Computed values

[r2SCAN+rVV10] Pt(111)/w-Al0.67Sc0.33N(0001)/Pt(111) capacitor in short circuit, 16 cation planes thick, ordered alloy with zigzag chains of the rarer cation, fcc Pt strained to fit the film, abrupt single-domain model, at the interface that the polarization points toward (remark: not checked against measurements): number of contacts from film Al to electrode Pt, normalized by interface area = 7.2 per nm², minimum Al(film)–Pt(electrode) interatomic distance d_min = 2.52 Å, interatomic distance averaged over Al(film)···Pt(electrode) contacts = 2.54 Å, number of contacts from film Sc to electrode Pt, normalized by interface area = 14.5 per nm², minimum Sc(film)–Pt(electrode) interatomic distance d_min = 2.70 Å, interatomic distance averaged over Sc(film)···Pt(electrode) contacts = 3.13 Å